Simulation summary

Q: What does r²SCAN-D4/SMD//B3LYP-D4 give for Ta–O bond cleavage in TaO(OH)2-OTaO(OH)2 (a cluster model of Ta2O5) by OH⁻ in aqueous solution (hydrolysis in 1 M etchant with 3 extra explicit solvent waters) (remark: this method missed its lab check; the change with temperature is unreliable; the metal has fewer neighbors than in many solids, so may react far more easily than its film; the metal may hold too few waters; ωB97M-V's barriers on metals are below measured ones; forms with a further bridge, which can be much lower, were left out)?
A: The log₁₀(k_TST/s⁻¹) per bond (80 °C, [etchant] = 1 M) is 5.3.

Task: estimate the ωB97M-V/C-PCM//B3LYP-D4 result for the aqueous TiF3-OTi(OH)3 + HF + H3O⁺ reaction (Ti–O cleavage, TiO2 cluster model) (1 M pre-complexed etchant, +3 explicit H2O, new metal-ligand bond forms first) (remark: this method missed its lab check; the change with temperature is unreliable; the metal has fewer neighbors than in many solids, so may react far more easily than its film; the metal may hold too few waters; ωB97M-V's barriers on metals are below measured ones; forms with a further bridge, which can be much lower, were left out).
Answer: base-10 logarithm of the per-bond Eyring rate in s⁻¹ at 80 °C and a pre-associated etchant concentration of 1 mol L⁻¹ 4.3